ωB97X-D3(BJ) predicts that gaseous [NbF5]2 (name: niobium pentafluoride dimer) has a Nb-Nb internuclear distance of 3.403 Å and a minimum Nb-F distance of 1.824 Å.